Computed values

1. a-InGaZnO4, In atom (bonded to 5 O and 1 H; to 6 O without the defect; 2.22 Å from the defect) at an O vacancy holding two H (charge +2; as one H on metal and a hydroxyl; the missing O was bonded to 3 In and 1 Ga; nearest metals In at 2.1 Å, In at 2.2 Å, Ga at 2.3 Å, In at 2.4 Å and Ga at 3.4 Å): LAK on r2SCAN geometries (remark: such values missed their lab check, which had only other elements; a learned potential made the glass) ¹¹⁵In quadrupolar coupling constant C_Q 169 MHz